Computed values

Crystal & System & Theory & Remark & Result \\
\hline
amorphous SiO2 with 4.1 OH per nm² & band of the C-C stretch of CH bonded to two C and Hf (the lower in wavenumber of 2 such; one mode per cell) at the reacting site before the step O-H* + O-Hf(C5H5)(NMe2)2* → (O)2Hf(C5H5)(NMe2)* + HNMe2 (earlier: HfCp(NMe2)3 binds at O-H and loses NMe2 as HNMe2), 1.5 nm² cell & PBEsol & not checked against measurements; one small patch, and a learned potential made the glass & infrared intensity (per cell, field normal to the surface) 0.4 km/mol \\
otherwise hydrogen-saturated 2×1 silicon (001) surface & band of the Si-Si stretch of SiH3 bonded to Si (mixed with the motion of the slab's own bonds; one mode per cell) at the reacting site after the step SiH3CH3(g) → SiH3* + CH3* (at the two atoms of one dimer (bare Si and bare Si)), cell area 2.4 nm² & PBEsol & not checked against measurements; the product may have lower forms; rough, from few k-points & infrared intensity (per cell, summed over both in-plane directions) 2.4 km/mol \\